{"formula": "hexagonal Ta3Te4", "sg": "P6_3/m", "xc": "r2SCAN", "shear modulus μ [GPa]": 41, "modulus of elasticity in tension [GPa]": 103}
{"formula": "orthorhombic Ho2Ni2Pb", "sg": "Cmmm", "xc": "r2SCAN", "shear modulus μ [GPa]": 31, "modulus of elasticity in tension [GPa]": 82}
{"formula": "monoclinic Ga3AsTe2Se", "sg": "Cm", "xc": "r²SCAN+rVV10", "shear modulus μ [GPa]": 28, "modulus of elasticity in tension [GPa]": 69}
{"formula": "Zr4GaC2", "sg": "P63/mmc", "xc": "r²SCAN+rVV10", "shear modulus μ [GPa]": 82, "modulus of elasticity in tension [GPa]": 205}